Simulation summary

GGA-PBEsol run on In4GaAs5 in I-4m2, (100) surface, 6.4 Å film finished: surface formation energy = 0.60 J m-2